{"formula": "Si2N2O (disilicon dinitride oxide)", "sg": "No. 36", "case": "sinoite-type, c < b < a setting, (100)[001] shear, all other stress components relaxed", "xc": "r²SCAN", "shortest Si–O bond length at peak stress among bonds present in the unstrained crystal [angstrom]": 1.65, "longest Si-O distance at maximum stress among pairs that are neighbours in the undeformed lattice [angstrom]": 1.70, "shortest Si–N bond length at peak stress among bonds present in the unstrained crystal [angstrom]": 1.7, "longest Si-N distance at maximum stress among pairs that are neighbours in the undeformed lattice [angstrom]": 1.76}
{"formula": "SiO2 (silicon(IV) oxide)", "sg": "No. 152", "case": "alpha-quartz form, pure shear stress on (0001) along [-12-10], cell otherwise relaxed", "xc": "r²SCAN", "remark": "the indices depend on the axes' setting, which may be turned 180° about c from the usual one; past the first instability in r2SCAN", "d_min(Si-O) at the first maximum of the stress–strain curve, over unstrained-crystal neighbor pairs [angstrom]": 1.59, "largest Si-O interatomic distance at the first peak in stress, among neighbors in the unstrained structure [angstrom]": 1.63}